Calculated properties

Nb3Cu [Pm-3n], on the lattice of Nb3Au / r2SCAN / bulk modulus B 133 GPa